DFT results

Task: estimate the LDA result for Mo2Si in I4/mmm.
Answer: formation energy -0.19 eV per atom

Q: What does HSE06 give for orthorhombic NbW intermetallic in Cmmm?
A: The density of states within about 0.2 eV of the Fermi level is 0.606 states/eV per atom and the mean Fermi velocity is 7.953 10⁵ m/s.

Task: estimate the r2SCAN result for monoclinic Ag2Al2STeSe2 in C2 (-1% biaxial strain in the (001) plane).
Answer: static dielectric constant 8.7

Q: What does SCAN give for cubic TiMoNiAl intermetallic in F-43m?
A: The volume is 13.8 Å³ per atom.

Task: estimate the PBEsol result for orthorhombic La4Pt4Sb3As in Imm2.
Answer: formation energy -1.19 eV per atom

Q: What does MACE-MPA-0 (machine-learned potential) give for BaSnWO6 in P312?
A: The shear modulus (Hill average) is 36.19 GPa, the Young's modulus (Hill average) is 94.54 GPa, the elastic constant C11 is 187.2 GPa, the elastic constant C12 is 93.70 GPa, the elastic constant C13 is 39.07 GPa and the elastic constant C33 is 89.54 GPa.

Task: estimate the HSE06+D3 result for monoclinic ZrS2Br2 in C2/m (+1% biaxial strain in the (001) plane).
Answer: calculated band gap 2.38 eV

Task: estimate the PBEsol result for orthorhombic Ta5V intermetallic in Cmmm (+1.5% biaxial strain in the (010) plane).
Answer: density of states within about 0.2 eV of the Fermi level 1.475 states/eV per atom, energy relative to the unstrained cell 5.985 meV/atom and mean in-plane stress, positive in tension 3.552 GPa

Q: What does rVV10 give for trigonal hafnium zirconium platinum telluride HfZrPtTe6 in P3m1 (remark: without LO-TO splitting)?
A: The highest zone-center phonon frequency is 208 cm⁻¹.

Q: What does HSE06 give for HgBe4S2Te3 in R3m?
A: The calculated band gap is 0.54 eV.

Q: What does PBEsol give for orthorhombic niobium tungsten ruthenium carbide NbWRuC3 in Amm2?
A: The bulk modulus is 357 GPa.

Task: estimate the r2SCAN result for tetragonal Rh2PdZn3 intermetallic in P4/mmm (at 12 GPa).
Answer: calculated band gap 0.00 eV

Q: What does PBEsol give for trigonal Ga3Al3Sb5As in P3m1?
A: The formation energy is -0.13 eV per atom.

Q: What does HSE06 give for YIr2Zn in R3m?
A: The volume is 18.9 Å³ per atom.

Q: What does HSE06 give for orthorhombic La2SeSCl2 in Pmn21?
A: The calculated band gap is 2.34 eV.

Task: estimate the HISS result for monoclinic Ba2C2Te in C2/m.
Answer: calculated band gap 2.47 eV

Task: estimate the HSE06 result for cubic Ir2CuAl intermetallic in Fm-3m.
Answer: transverse speed of sound in a polycrystal 2.813 km/s and elastic Debye temperature 396.4 K

Q: What does r2SCAN give for hexagonal BaZnBO3F in P-6 (+1% biaxial strain in the (11-20) plane)?
A: The lowest optical phonon at the zone centre (negative if imaginary) is 112.6 cm⁻¹, the mean electronic relative permittivity is 2.888 and the long-wavelength refractive index (mean over directions) is 1.700.

Task: estimate the PBEsol result for triclinic Bi3SbNb4O16 in P1 (remark: doubtful: the cell isn't fully relaxed).
Answer: formation energy -2.17 eV per atom

Q: What does LDA give for trigonal CsYS2O8 in P-3m1?
A: The formation energy is -2.48 eV per atom.

Q: What does r2SCAN+D3(BJ) give for cubic Ir2CuPt intermetallic in Fm-3m?
A: The density of states within about 0.2 eV of the Fermi level is 1.145 states/eV per atom and the mean Fermi velocity is 2.500 10⁵ m/s.

Q: What does AM05 give for orthorhombic VPd intermetallic in Pmma?
A: The density of states within about 0.2 eV of the Fermi level is 1.224 states/eV per atom and the mean Fermi velocity is 2.731 10⁵ m/s.

Q: What does HSE06 give for RuCoPbO6 in P312 (at 4 GPa)?
A: The volume is 10.7 Å³ per atom.

Task: estimate the SevenNet-l3i5 (machine-learned potential) result for monoclinic CaMgScWO6 in Cm.
Answer: bulk modulus 151 GPa

Q: What does r2SCAN+D3(BJ) give for trigonal Sn2S3Te in P-3m1 (+1% biaxial strain in the (0001) plane)?
A: The lowest optical phonon at the zone centre (negative if imaginary) is 63.87 cm⁻¹.

Task: estimate the HISS result for triclinic RbSnInBr5Cl in P1 (remark: doubtful: the cell and its end members may not have kept one structure).
Answer: energy of mixing from RbSnInCl6 and RbSnInBr6 in the P312 structure -3.488 meV/atom

Q: What does PBEsol give for orthorhombic Ti2RhAl5 intermetallic in Cmmm?
A: The resistivity at 300 K is 22.5 μΩ cm.

Q: What does TASK give for tetragonal HfZrLi2 intermetallic in P4mm (on the lattice of HfZrAg2)?
A: The density of states within about 0.2 eV of the Fermi level is 0.593 states/eV per atom and the mean Fermi velocity is 4.229 10⁵ m/s.

Q: What does LDA give for cubic indium nickel antimonide InNiSb in F-43m?
A: The density of states within about 0.2 eV of the Fermi level is 0.356 states/eV per atom and the mean Fermi velocity is 7.693 10⁵ m/s.

Task: estimate the PBEsol result for In4NPSbAs in I-4.
Answer: elastic constant C44 40.34 GPa, highest zone-centre vibration of the computed cell 477.0 cm⁻¹, energy of mixing from In4NPAs2 and In4NPSb2 in the I-4 structure -3.146 meV/atom, Poisson's ratio (Hill average) 0.312, Vickers hardness (empirical estimate) 4.355 GPa and longitudinal speed of sound in a polycrystal 4.252 km/s

Task: estimate the HSE06 result for tetragonal thallium lithium iridium chloride Tl2LiIrCl6 in I4/m.
Answer: calculated band gap 2.93 eV

Task: estimate the PBEsol result for orthorhombic Al2SSe2 in Imm2.
Answer: static dielectric constant 8.7